First-principles data

gas-phase reaction NbBr5 → NbBr4 + Br; rev-vdW-DF2//PBE0-D3(BJ) (remark: not checked against measurements); reaction enthalpy at 298 K: 248.6 kJ/mol